compound, case, functional, remark, result
vacuum-separated Hf0.5Zr0.5O2 (010) slab containing 6 cation planes and constructed from the non-centrosymmetric orthorhombic structure (space group Pca2_1), "P ∥ c, alternating Hf/Zr planes, 1 H2O(ads)/27 Å² on each face", LDA on r2SCAN+rVV10 geometries, not checked against measurements, total energy referenced to the bulk monoclinic (P21/c) crystal and isolated H2O molecules at T = 0 K 231.5 meV per cation; parent-crystal ΔE vs. bulk monoclinic (P21/c) 43.3 meV per cation
"slab model of the monoclinic ZrO2 (011) surface (P21/c, free-standing, 8 cation layers)", H2O coverage of 1 per 38 Å² on each side, PBEsol on r2SCAN+rVV10 geometries, not checked against measurements, total energy referenced to the bulk monoclinic (P21/c) crystal and isolated H2O molecules at T = 0 K 193.3 meV per cation
unsupported 3-cation-layer HfO2 (101) slab cleaved from the tetragonal P42/nmc phase, "indexed with a = 3.6 Å, b = 3.6 Å, c = 5.2 Å, coverage of 4 H2O per 45 Å² on each surface", one-shot HSE06 on r2SCAN+rVV10 orbitals and geometries, not checked against measurements; it may have no barrier to the lower form; only metastable, total energy referenced to the bulk monoclinic (P21/c) crystal and isolated H2O molecules at T = 0 K 69.4 meV per cation